Within DFT (r2SCAN), BaAg2SiSe4 (I222, orthorhombic) is found to have an ε∞ (r2SCAN) of 6.61. Within DFT (r2SCAN), cubic barium dichloride is found to have an ε∞ (r2SCAN) of 2.80. Within DFT (r2SCAN), ordered CuGaSe1.5S0.5 (C2, monoclinic) is found to have an ε∞ (r2SCAN) of 8.76. Within DFT (r2SCAN), Cs2NaAsI6 (Fm-3m) is found to have an ε∞ (r2SCAN) of 4.54.